Simulation summary

Calculations on amorphous Zn62Ga31In7 oxide with r²SCAN (remark: a learned potential made the glass) yield a dielectric constant κ (static) of 12.2.
With r2SCAN with HSE06's shift, we obtain for a-Ge₀.₃₇Te₀.₆₃ (remark: a learned potential made the glass; this method failed a lab check: Tauc gap, between like materials) a calculated Tauc optical gap of 0.468 eV.
With r2SCAN with HSE06's shift, we obtain for a-Nb₀.₄₄Ge₀.₃₉Ti₀.₁₇O₂.₂₂ (remark: a learned potential made the glass) a calculated Tauc optical gap of 4.44 eV and a refractive index n at λ = 633 nm of 1.958.
Calculations on a-In₀.₄Sn₀.₂₆Mg₀.₂₄W₀.₁O₁.₆₆ with r2SCAN+rVV10 (remark: a learned potential made the glass) yield a density of 6.207 g/cm3, a tensile modulus of 105 GPa, an avg. CN of cations of 5.56, an average bond distance of 2.079 Å and an energy of formation of -2.06 eV per atom.
With r2SCAN+rVV10, we obtain for a-Hf₀.₄₈La₀.₂₈Al₀.₂₄O₁.₇₄ (remark: a learned potential made the glass) a density of 7.201 g/cm3, a tensile modulus of 119 GPa, an avg. CN of cations of 6.04, an average bond distance of 2.175 Å and an energy of formation of -3.64 eV per atom.
Calculations on a-Hf₀.₅₇Lu₀.₃₈Al₀.₀₅O₁.₇₈₅ with r2SCAN with HSE06's shift (remark: a learned potential made the glass) yield a calculated Tauc optical gap of 5.51 eV and a refractive index n at λ = 633 nm of 2.025.
With r²SCAN, we obtain for a-Si₀.₇₉Li₀.₂₁O₁.₆₈₅ (remark: a learned potential made the glass) a dielectric constant κ (static) of 4.80.
With r²SCAN, we obtain for a-Si₀.₂₇Ta₀.₂₇Zr₀.₂₄Ti₀.₂₂O₂.₁₃₅ (remark: a learned potential made the glass) a dielectric constant κ (static) of 13.8.